Computed values

tetragonal SrCaCd2O4 in I4/mmm, #139 / PET-OMat-S (machine-learned potential) (remark: without LO-TO splitting) / highest Γ-point phonon frequency: 583 cm^-1
monoclinic LaAuAl in C2/m, #12 / MACE-MPA-0 (machine-learned potential) (remark: without LO-TO splitting) / highest Γ-point phonon frequency: 275 cm^-1
tetragonal Ru2NiSn in P4/mmm, #123 / HSE06 (remark: without LO-TO splitting) / highest Γ-point phonon frequency: 277 cm^-1
tetragonal TaFe6Zn in P4/mmm, #123 / PET-OMat-S (machine-learned potential) (remark: without LO-TO splitting) / highest Γ-point phonon frequency: 281 cm^-1
tetragonal BeCu2I4 in I-42m, #121 / MACE-MPA-0+D3(BJ) (machine-learned potential) (remark: without LO-TO splitting) / highest Γ-point phonon frequency: 424 cm^-1
trigonal Co7PdNi2 in P3m1, #156 / SevenNet-l3i5 (machine-learned potential) (remark: without LO-TO splitting) / highest Γ-point phonon frequency: 320 cm^-1
tetragonal Co2AgNi in P4/mmm, #123 / EAM (force field) (remark: without LO-TO splitting) / highest Γ-point phonon frequency: 259 cm^-1
rhombohedral Nb3VC3 in R3m, #160 / MACE-MPA-0 (machine-learned potential) (remark: without LO-TO splitting) / highest Γ-point phonon frequency: 632 cm^-1